Calculated properties

| Compound | Method | Valence band step from the substrate to the film [eV] | Conduction band step from the substrate to the film [eV] |
|---|---|---|---|
| tetragonal Zr3GeO8(001) on top of monoclinic BiVO4(010) | r²SCAN+rVV10 with HSE06 band edges | -0.911 | 1.67 |
| orthorhombic CuSbS2(001) on top of monoclinic LuNbO4(110) | r²SCAN+rVV10 with HSE06 band edges | 2.39 | -1.18 |
| perovskite CaSnO3(010) on top of zinc-blende BeTe(100), fit 2 | r²SCAN+rVV10 with HSE06 band edges | -3.07 | -1.25 |
| rock-salt MgO(100) on top of monoclinic As2Te3(100) | r²SCAN+rVV10 with HSE06 band edges | -1.43 | 4.60 |